Computed values

1. Ge(111), with one H on each top Ge atom, etch step (*Ge)3GeF + HF(g) + H2O(g) → (*Ge)2GeF2 + *GeH + H2O(g) (HF breaking the Ge-Ge back bond, with H2O as the proton's relay), 1.25 nm² cell: transition-state theory on HSE06-D3(BJ)//r2SCAN+rVV10 with a ωB97M-V cluster correction (remark: r2SCAN+rVV10 missed its lab check on barriers) base-10 logarithm of the first-order rate constant in s⁻¹ for reaction of the adsorbed reactant at 25 °C -30.6, base-10 logarithm of the first-order rate constant in s⁻¹ for reaction of the adsorbed reactant at 250 °C -12.7, base-10 logarithm of the first-order rate constant in s⁻¹ for reaction of the adsorbed reactant at 600 °C -3.1